At the optB88-vdW level, a sheet of MoSeTe (remark: doubtful) shows an electron affinity of 4.44 eV.

According to LAK, an isolated sheet of HgSbSeS₂ has an electron affinity of 4.57 eV.

At the DFT (PBE) level, an isolated sheet of HfSSe (uniaxial strain ε_xx = -0.8%, x ∥ shortest lattice vector) shows an electron affinity of 5.01 eV.

At the HSE06 hybrid DFT level, an isolated sheet of SnTiTeSSe₂ (remark: doubtful: the step to a band edge, which was taken from another method's bands, may not hold here) shows an electron affinity of 5.58 eV.

According to DFT-LDA, an isolated sheet of CdZn₃Br₈ has an electron affinity of 4.02 eV.

According to DFT (PBEsol), a sheet of WS2 (+2% uniaxial strain in its plane, at right angles to a shortest lattice vector, other dimensions held) has an electron affinity of 3.94 eV.

At the DFT (PBE) level, an isolated sheet of CuAuO₄F₂ shows an electron affinity of 5.91 eV.

According to r2SCAN meta-GGA, an isolated sheet of GaInSe₂ (+0.75% equibiaxial in-plane strain) (remark: doubtful) has an electron affinity of 4.45 eV.

At the DFT (PBEsol) level, an isolated sheet of WMo₃S₈ (+1.6% equibiaxial in-plane strain) shows an electron affinity of 4.41 eV.

According to HSE03, an isolated sheet of GaInTe₃ (remark: doubtful) has an electron affinity of 5.17 eV.

According to DFT-LDA, a sheet of GaSe (+2% biaxial strain in its plane) has an electron affinity of 4.27 eV.

At the HSE06@PBE level, an isolated sheet of GST124 (remark: doubtful) shows an electron affinity of 3.90 eV.

According to DFT (PBE), an isolated sheet of Bi₃Sb₃Se₂STe₆ (uniaxial strain of +4.5% in the sheet plane, transverse to the shortest primitive vector, no Poisson relaxation) (remark: doubtful) has an electron affinity of 5.16 eV.

According to PBE+D3(BJ), a sheet of InSbTe3 (+3.2% biaxial strain in its plane) (remark: doubtful) has an electron affinity of 4.95 eV.

At the WC level, a sheet of SnGeO2 (+2.4% uniaxial strain along a shortest lattice vector) shows an electron affinity of 2.53 eV.

At the DFT (PBE) level, an isolated sheet of AsSbSeTe₂ (lattice parameters set to ScSbSeTe₂ values) (remark: doubtful) shows an electron affinity of 5.02 eV.

At the DFT (PBEsol) level, an isolated sheet of Mg₂CaBr₆ shows an electron affinity of 2.79 eV.

At the DFT (PBE) level, an isolated sheet of SnZrS₄ shows an electron affinity of 6.28 eV.

At the DFT (PBEsol) level, a sheet of CdZnBr4 shows an electron affinity of 3.64 eV.

According to DFT (PBEsol), a sheet of In3GaTe4 (on the lattice of In3GaSe4) (remark: doubtful) has an electron affinity of 3.80 eV.

At the DFT-LDA level, an isolated sheet of BiSbS₃ (+2.4% equibiaxial in-plane strain) (remark: doubtful) shows an electron affinity of 5.62 eV.

At the r2SCAN meta-GGA level, an isolated sheet of bismuth sulfide shows an electron affinity of 5.25 eV.

At the revPBE+SOC level, a sheet of WMoS4 (+1.5% uniaxial strain in its plane, at right angles to a shortest lattice vector, other dimensions held) shows an electron affinity of 4.20 eV.

At the optB88-vdW level, an isolated sheet of GeSSe (remark: doubtful) shows an electron affinity of 5.99 eV.